Crystal	Symmetry	Method	Interband contribution to ε2 at 0.5 eV	Interband contribution to ε2 at 0.75 eV	Interband contribution to ε2 at 1 eV	Interband contribution to ε2 at 1.25 eV	Interband contribution to ε2 at 1.5 eV	Interband contribution to ε2 at 2 eV
InSn5	Cmmm	DFT-r2SCAN	134	50	33	33	32	28